Crystal  System  Functional  Remark  Result
wet-chemical Si-H bond oxidation by aqueous HOCl in a Si(SiH3)3-H cluster representing silicon  oxidation by a one-step mechanism, 1 mol dm⁻³ etchant, 3 explicit water molecules added  DLPNO-CCSD(T)/CBS//B3LYP-D4 plus ωB97M-V/SMD solvation  this method missed its lab check; another saddle is lower in this method; only the oxidant's O transfer was searched, and its Cl transfer may be much faster  log10 of the Eyring rate constant per bond (s⁻¹) at 25 °C and 1 M etchant -11.3
Ge wet-etch step modeled by Ge-Ge cleavage of the GeH2(GeH3)-GeH3 cluster with HF in water  with 4 extra water molecules treated explicitly, 1 mol L⁻¹ etchant, direct pathway involving no adduct  PBE0-D3(BJ)/SMD//B3LYP-D4  this method missed its lab check; the change with temperature is unreliable; a structure keeps a stray imaginary mode; ωB97M-V's barriers for Ge and SiGe are far above those from measured etch rates  log10 of the Eyring rate constant per bond (s⁻¹) at 80 °C and 1 M etchant -11.9
Ge–Si bond oxidation in Ge(SiH3)(OH)2-SiH3 (SiGe cluster model) by aqueous H2O2  non-concerted oxidation, 1 mol dm⁻³ etchant, no further explicit water molecules  PBE0-D3(BJ)/SMD//B3LYP-D4  this method missed its lab check; the change with temperature is unreliable; ωB97M-V's barriers for Ge and SiGe are far above those from measured etch rates  log10 of the Eyring rate constant per bond (s⁻¹) at 80 °C and 1 M etchant -4.9
breaking of the Si-O bond in a cluster model of SiO2, SiF3-OSi(OH)3, on reaction with HF in the aqueous phase  1 M etchant, no further explicit water, associative path  DLPNO-CCSD(T)/CBS//B3LYP-D4 plus ωB97M-V/SMD solvation  this method missed its lab check; the change with temperature is unreliable  log10 of the Eyring rate constant per bond (s⁻¹) at 80 °C and 1 M etchant -5.1
the aqueous cleavage of the In-P bond of In(OH)2(H2O)-PH2 (a cluster model of InP) by HBr  3 further explicit waters, etchant at 1 mol/L, its parts already together, a path on which the metal first binds the new group  PBE0-D3(BJ)/SMD//B3LYP-D4  this method missed its lab check; the change with temperature is unreliable; the metal has fewer neighbors than in many solids, so may react far more easily than its film; the metal may hold too few waters; ωB97M-V's barriers on metals are below measured ones  log10 of the pseudo-first-order Eyring rate constant per bond in s⁻¹ at 80 °C and 1 mol/L preassociated etchant 1.3
hydrolysis of the Ti–O bond in the TiO2 cluster model Ti(OH)3-OTi(OH)3 by H2O in aqueous solution  hydrolysis in pure water, 2 additional explicit water molecules  ωB97M-V/C-PCM//B3LYP-D4  this method missed its lab check; the change with temperature is unreliable; the metal has fewer neighbors than in many solids, so may react far more easily than its film; the metal may hold too few waters; ωB97M-V's barriers on metals are below measured ones; forms with a further bridge, which can be much lower, were left out  log10 of the per-bond transition state theory rate in s⁻¹ at 80 °C in pure H2O 6.6; log10 of the per-bond transition state theory rate in s⁻¹ at 160 °C in pure H2O 6.0
Hf-O bond breaking by F⁻(aq) in HfO2 modeled as a Hf(OH)F2-OHf(OH)3 cluster  microsolvated by 3 extra waters, 1 mol/L etchant, metal binds the entering ligand first  r2SCAN-D4/SMD//B3LYP-D4  this method missed its lab check; the change with temperature is unreliable; the metal has fewer neighbors than in many solids, so may react far more easily than its film; the metal may hold too few waters; ωB97M-V's barriers on metals are below measured ones; forms with a further bridge, which can be much lower, were left out  log10 of the Eyring rate constant per bond (s⁻¹) at 80 °C and 1 M etchant 2.7
aqueous-phase reaction Si(OSiH3)(OH)2-OH + OH⁻ breaking the Si-O bond (cluster model of SiO2)  3 added explicit waters, c(etchant) = 1 mol/L, along the associative path  ωB97M-V/C-PCM//B3LYP-D4  this method missed its lab check; the change with temperature is unreliable  log10 of the Eyring rate constant per bond (s⁻¹) at 80 °C and 1 M etchant 5.2
the aqueous cleavage of the Si-Br bond of Si(SiH3)3-Br (a cluster model of silicon after a halogen's etch) by acid hydrolysis with H3O⁺  no further explicit waters, etchant at 1 mol/L, direct path with no adduct  r2SCAN-D4/SMD//B3LYP-D4  this method missed its lab check; the change with temperature is unreliable; with so few waters the barrier may be far off  log10 of the Eyring rate constant per bond (s⁻¹) at 80 °C and 1 M etchant -17.1; log10 of the Eyring rate constant per bond (s⁻¹) at 160 °C and 1 M etchant -12.8
Ge(SiH3)2(OH)-SiH3 + HF2⁻ + NH4⁺ reaction (aqueous, Ge-Si cleavage, SiGe cluster model)  3 extra explicit H2O, [preassociated etchant] = 1 M, direct route, no adduct  ωB97M-V/C-PCM//B3LYP-D4  this method missed its lab check; the change with temperature is unreliable; ωB97M-V's barriers for Ge and SiGe are far above those from measured etch rates  log10 of the pseudo-first-order Eyring rate constant per bond in s⁻¹ at 80 °C and 1 mol/L preassociated etchant -11.9
aqueous Si-Si bond oxidation reaction Si(OH)3-SiH(SiH3)2 + H2O2 (cluster model of silicon)  stepwise oxidative pathway, 1 M etchant, 3 added explicit waters  r2SCAN-D4/SMD//B3LYP-D4  this method missed its lab check; the change with temperature is unreliable  log10 of the Eyring rate constant per bond (s⁻¹) at 80 °C and 1 M etchant 2.0
Si-N cleavage reaction in silicon nitride wet etching by aqueous OH⁻ (model cluster Si(NH2)2F-NHSiH3)  6 added explicit waters, c(etchant) = 1 mol/L, along the associative path  PBE0-D3(BJ)/SMD//B3LYP-D4  this method missed its lab check; the change with temperature is unreliable; ωB97M-V's Si-N barriers are far below those from measured etch rates  log10 of the Eyring rate constant per bond (s⁻¹) at 80 °C and 1 M etchant 4.3
aqueous SiH2(GeH3)-OH + HF2⁻ reaction (Si–O cleavage, SiGe cluster model)  3 added explicit waters, c(etchant) = 1 mol/L, along the associative path  PBE0-D3(BJ)/SMD//B3LYP-D4  this method missed its lab check; the change with temperature is unreliable; rough, as its top isn't a saddle  log10 of the Eyring rate constant per bond (s⁻¹) at 80 °C and 1 M etchant 3.9
NH2O⁻-induced rupture of the Ge–H bond of GeH3-H in aqueous media  with 3 extra water molecules treated explicitly, 1 mol L⁻¹ etchant, direct pathway involving no adduct  DLPNO-CCSD(T)/CBS//B3LYP-D4 plus ωB97M-V/SMD solvation  this method missed its lab check; the change with temperature is unreliable; a lower path may exist; ωB97M-V's barriers for Ge and SiGe are far above those from measured etch rates  log10 of the Eyring rate constant per bond (s⁻¹) at 80 °C and 1 M etchant -7.0
Si-O cleavage by aqueous HF/H3PO4 in a Si(OSiH3)3-OSiH3 cluster representing SiO2  3 additional explicit water molecules, 1 M preassociated etchant, associative pathway  LC-ωPBE-D3(BJ)/SMD//B3LYP-D4  this method missed its lab check; the change with temperature is unreliable  log10 of the pseudo-first-order Eyring rate constant per bond in s⁻¹ at 80 °C and 1 mol/L preassociated etchant 0.4; log10 of the pseudo-first-order Eyring rate constant per bond in s⁻¹ at 160 °C and 1 mol/L preassociated etchant 0.4
Si-N cleavage reaction in silicon nitride wet etching by aqueous HF2⁻ (model cluster SiF3-N(SiH3)2)  6 added explicit waters, c(etchant) = 1 mol/L, along the associative path  PBE0-D3(BJ)/SMD//B3LYP-D4  this method missed its lab check; the change with temperature is unreliable; rough, as its top isn't a saddle; ωB97M-V's Si-N barriers are far below those from measured etch rates  log10 of the Eyring rate constant per bond (s⁻¹) at 80 °C and 1 M etchant 5.4
aqueous cleavage of the Si-C bond of Si(OH)F2-CH2SiH3 (a cluster model of SiC or SiCO) by HF with H3O⁺  3 additional explicit water molecules, 1 M preassociated etchant, associative pathway  r2SCAN-D4/SMD//B3LYP-D4  this method missed its lab check; the change with temperature is unreliable  log10 of the pseudo-first-order Eyring rate constant per bond in s⁻¹ at 80 °C and 1 mol/L preassociated etchant -8.6
the aqueous cleavage of the Ti-O bond of TiF3-OSi(OH)3 (a cluster model of a silicate of Ti) by HF2⁻  3 further explicit waters, etchant at 1 mol/L, a path on which the metal first binds the new group  ωB97M-V/C-PCM//B3LYP-D4  this method missed its lab check; the change with temperature is unreliable; the metal has fewer neighbors than in many solids, so may react far more easily than its film; the metal may hold too few waters; ωB97M-V's barriers on metals are below measured ones; forms with a further bridge, which can be much lower, were left out  log10 of the Eyring rate constant per bond (s⁻¹) at 80 °C and 1 M etchant 6.7
aqueous-phase reaction of Si(OH)F2-OH with water that breaks the Si–O bond  microsolvated by 3 additional waters, in pure water, associative channel  LC-ωPBE-D3(BJ)/SMD//B3LYP-D4  this method missed its lab check; the change with temperature is unreliable  log10 of the per-bond transition state theory rate in s⁻¹ at 80 °C in pure H2O 7.1; log10 of the per-bond transition state theory rate in s⁻¹ at 160 °C in pure H2O 6.7
aqueous cleavage of the Si-Si bond of SiH-Si at a corner of a ten-atom cage cut from silicon and capped with H, as on a (111) face (a cluster model of silicon) by acid hydrolysis with H3O⁺  with 3 extra water molecules treated explicitly, 1 mol L⁻¹ etchant, direct pathway involving no adduct  LC-ωPBE-D3(BJ)/SMD//B3LYP-D4  this method missed its lab check; the change with temperature is unreliable; probably too high, as the hydronium must stay beside the bond  log10 of the Eyring rate constant per bond (s⁻¹) at 80 °C and 1 M etchant -19.0; log10 of the Eyring rate constant per bond (s⁻¹) at 160 °C and 1 M etchant -14.9
Ge(OH)3-SiH3 + NH4⁺/F⁻ (aqueous Ge–Si cleavage, SiGe cluster model)  3 additional explicit water molecules, 1 M preassociated etchant, associative pathway  r2SCAN-D4/SMD//B3LYP-D4  this method missed its lab check; the change with temperature is unreliable; ωB97M-V's barriers for Ge and SiGe are far above those from measured etch rates  log10 of the pseudo-first-order Eyring rate constant per bond in s⁻¹ at 80 °C and 1 mol/L preassociated etchant -10.2
wet-etch step in which aqueous H3PO4 breaks the Ga-N bond of [Ga(OH)3-NH2]⁻ (model cluster for GaN at high pH)  microsolvated by 3 extra waters, 1 mol/L etchant, metal binds the entering ligand first  LC-ωPBE-D3(BJ)/SMD//B3LYP-D4  this method missed its lab check; the change with temperature is unreliable; the metal has fewer neighbors than in many solids, so may react far more easily than its film; the metal may hold too few waters; ωB97M-V's barriers on metals are below measured ones  log10 of the Eyring rate constant per bond (s⁻¹) at 80 °C and 1 M etchant 7.8; log10 of the Eyring rate constant per bond (s⁻¹) at 160 °C and 1 M etchant 8.9
Ge-O hydrolysis step in acidic wet etching of GeO2 (modeled by the Ge(OH)3-OGe(OH)3 cluster) with aqueous H3O⁺  1 M etchant, no further explicit water, associative path  ωB97M-V/C-PCM//B3LYP-D4  this method missed its lab check; the change with temperature is unreliable; with so few waters the barrier may be far off  log10 of the Eyring rate constant per bond (s⁻¹) at 80 °C and 1 M etchant 5.8; log10 of the Eyring rate constant per bond (s⁻¹) at 160 °C and 1 M etchant 7.1
aqueous cleavage of the Si-Ge bond of SiH2-Ge on an edge of a ten-atom cage cut from silicon and capped with H, as on a (100) face, with Si elsewhere (a cluster model of SiGe) by OH⁻  with 3 extra water molecules treated explicitly, 1 mol L⁻¹ etchant, direct pathway involving no adduct  PBE0-D3(BJ)/SMD//B3LYP-D4  this method missed its lab check; the change with temperature is unreliable; ωB97M-V's barriers for Ge and SiGe are far above those from measured etch rates  log10 of the Eyring rate constant per bond (s⁻¹) at 80 °C and 1 M etchant 3.6